Computed values

Task: estimate the MACE-MPA-0 (machine-learned potential) result for a (100) slab of LaRhNiSi2 [I-4m2, No. 119] (8.1 Å thick film).
Answer: surface energy 1.26 J/m²

Q: What does DFT (r2SCAN) give for the (110) surface of TiTa4Mn5 [P4/mmm] (4.3 Å film) (remark: doubtful)?
A: The surface energy is 2.57 J/m².

Q: What does hybrid DFT (HSE06) give for a (110) slab of B4CO4 [I-4, No. 82] (12.1 Å thick film)?
A: The surface energy is 1.16 J/m².

Q: What does DFT (r2SCAN) give for a (11-20) slab of PtNi3Al6 [P3m1, No. 156] (4.1 Å thick film)?
A: The surface energy is 1.79 J/m².

Task: estimate the r2SCAN+SOC result for a (010) slab of Ga2Al3As4Sb [Imm2, No. 44] (6.1 Å thick film) (remark: doubtful: it includes the strain energy of another functional's geometry).
Answer: surface energy 0.79 J/m²

Q: What does mBEEF give for the (110) surface of MgZrPtAg [F-43m] (9.3 Å film) (remark: doubtful: it includes the strain energy of another functional's geometry)?
A: The surface energy is 1.30 J/m².

Q: What does DFT (r2SCAN) give for the (100) surface of Sc2Se [Pnma] (14.4 Å film)?
A: The surface energy is 0.92 J/m².

Task: estimate the hybrid DFT (HSE06) result for a (100) slab of Rb2PtTe2 [Immm, No. 71] (4.0 Å thick film) (remark: doubtful: it includes the strain energy of another functional's geometry).
Answer: surface energy 0.49 J/m²

Q: What does hybrid DFT (HSE06) give for the (010) surface of Sr3Al2Ge2 [Immm] (4.8 Å film) (remark: doubtful: it includes the strain energy of another functional's geometry)?
A: The surface energy is 0.77 J/m².

Task: estimate the DFT (PBEsol) result for a (11-20) slab of ordered MgS0.5Te0.5 [R3m, No. 160] (10.6 Å thick film).
Answer: surface energy 0.36 J/m²

Task: estimate the DFT-LDA result for the (100) surface of ScAlO3 perovskite [Pnma] (7.8 Å film) (remark: doubtful: it includes the strain energy of another functional's geometry).
Answer: surface energy 2.03 J/m²

Task: estimate the hybrid DFT (HSE06) result for a (0001) slab of Ag3Te [P63/mmc, No. 194] (9.5 Å thick film) (remark: doubtful: it includes the strain energy of another functional's geometry).
Answer: surface energy 0.52 J/m²

Task: estimate the hybrid DFT (HSE06) result for a (100) slab of BaAu2Ga2 [I4/mmm, No. 139] (9.1 Å thick film) (remark: doubtful: it includes the strain energy of another functional's geometry).
Answer: surface energy 0.77 J/m²

Q: What does MACE-MPA-0 (machine-learned potential) give for the (10-10) surface of MgYPd4Sn2 [R-3m] (6.7 Å film)?
A: The surface energy is 1.03 J/m².

Task: estimate the DFT (r2SCAN) result for the (110) surface of ZnPo [F-43m] (15.5 Å film).
Answer: surface energy 0.25 J/m²

Task: estimate the HSE12s result for a (11-20) slab of TaCrAlC [P-6m2, No. 187] (7.4 Å thick film) (remark: doubtful: it includes the strain energy of another functional's geometry).
Answer: surface energy 2.49 J/m²